Computed values

| Formula | Space group | System | Method | Remark | Result |
|---|---|---|---|---|---|
| monoclinic HfO$_{2}$ | P2$_{1}$/c | selenium on the oxygen site (Se$_{O}$), +3 charge state, spin-1/2, at the O site with 3 Hf neighbors at an average distance of 2.08 Å, near-C1 symmetry | DD-PBE0 on HSE06 geometries | this charge is never the stable one | total spin-up minus spin-down population of the Hf atoms 0.05 electrons; total spin-up minus spin-down population of the O atoms 0.48 electrons; total spin-up minus spin-down population of the Se atoms 0.47 electrons |
| ordered Hf$_{0.5}$Zr$_{0.5}$O$_{2}$ | Pc | vacancy-lanthanum pair (Va$_{O}$–La$_{Hf}$), spin-1/2 center of approximate C1 symmetry in the +2 charge state, on the O site bonded to 2 Hf and 1 Zr (mean bond length 2.11 Å), polar o-phase, Hf and Zr ordered on alternate (001) planes | r²SCAN on HSE06 geometries | the defect's images may have set the spin's place | total spin-up minus spin-down population of the Hf atoms -0.03 electrons; total spin-up minus spin-down population of the La atoms 0.01 electrons; total spin-up minus spin-down population of the O atoms 1.03 electrons; total spin-up minus spin-down population of the Zr atoms -0.01 electrons |
| hafnon (HfSiO$_{4}$) | - | manganese on the hafnium site (Mn$_{Hf}$), -2 charge state, electron spin 5/2, approximately tetragonal (D$_{2d}$) center | PBEsol on HSE06 geometries | - | total spin-up minus spin-down population of the Hf atoms 0.02 electrons; total spin-up minus spin-down population of the Mn atoms 4.59 electrons; total spin-up minus spin-down population of the O atoms 0.37 electrons; total spin-up minus spin-down population of the Si atoms 0.03 electrons |